DFT results

BaNb5O8 in P4/m
functional: DFT-LDA
electronic density of states near the Fermi level (within about 0.4 eV): 0.202 states/eV per atom

W3GaC2 in P63/mmc, No. 194, at 8 GPa
functional: HSE06 hybrid DFT
electronic density of states near the Fermi level (within about 0.4 eV): 0.465 states/eV per atom

Hf2Ta3Si4 in P21/c, No. 14
functional: r2SCAN meta-GGA
electronic density of states near the Fermi level (within about 0.4 eV): 0.317 states/eV per atom

Fe2TeS6 in P42/mnm, No. 136
functional: GGA-PBEsol
electronic density of states near the Fermi level (within about 0.4 eV): 0.669 states/eV per atom
spin polarisation near the Fermi level: -15.00 %
largest atomic spin magnetic moment: 1.279 μ_B

NiWSe4 in P2/c, +0.75% uniaxial strain along [100]
functional: r2SCAN meta-GGA
electronic density of states near the Fermi level (within about 0.4 eV): 0.624 states/eV per atom
total energy per atom referenced to zero strain: 0.273 meV/atom
uniaxial tensile stress (negative in compression): 0.606 GPa

NbSn4S6Se4 in P3m1, No. 156
functional: optB86b-vdW
electronic density of states near the Fermi level (within about 0.4 eV): 0.199 states/eV per atom

GaB2As3 in P63mc, No. 186
functional: TM
electronic density of states near the Fermi level (within about 0.4 eV): 0.084 states/eV per atom

VSi2C3 in Cmc21, No. 36
functional: TM
electronic density of states near the Fermi level (within about 0.4 eV): 0.352 states/eV per atom
spin polarisation near the Fermi level: 65.18 %
largest atomic spin magnetic moment: 0.942 μ_B

Sc3Ag3VS8 in R-3m
functional: GGA-PBEsol
electronic density of states near the Fermi level (within about 0.4 eV): 0.341 states/eV per atom
spin polarisation near the Fermi level: 71.89 %
largest atomic spin magnetic moment: 1.119 μ_B

Ni7Ge2Si2 in P3m1, No. 156, at 3 GPa
functional: WC
electronic density of states near the Fermi level (within about 0.4 eV): 0.516 states/eV per atom

Pt4Ni3Sn in I4/mmm, No. 139, spins alternating (110) planes
functional: GGA-PBEsol
electronic density of states near the Fermi level (within about 0.4 eV): 1.323 states/eV per atom
largest atomic spin magnetic moment: 0.390 μ_B
energy with respect to the ferromagnetically initialized state: 16.36 meV per Ni atom

Cu2GeSe3 in Cm
functional: GGA-PBEsol
electronic density of states near the Fermi level (within about 0.4 eV): 0.400 states/eV per atom